Formula & System & Functional & Remark & Log10 of the net rate per site in s⁻¹, ignoring competing reactions (150 °C) & Log10 of the net rate per site in s⁻¹, ignoring competing reactions (250 °C) & Log10 of the net rate per site in s⁻¹, ignoring competing reactions (350 °C) \\
\hline
non-crystalline SiO2 with 4.1 surface OH groups per square nanometer & reaction O-H* + RuO4 → O-RuO3(OH)* at a full inhibitor layer of 1,3-dimethylimidazol-2-ylidene (bound by IMe + H* → C5H9N2*; 0.7 per nm²), 1.45 nm² cell, gas at 10 Pa & transition-state theory on HSE06-D3(BJ)//r²SCAN+rVV10 & not checked against measurements; its electronic state is in doubt; one patch of a glass that a learned potential made; the product can fall back, so it assumes a further step that takes 1 s; the slab has a lower form; with estimated vibrations & -19.4 & -18.1 & -17.1 \\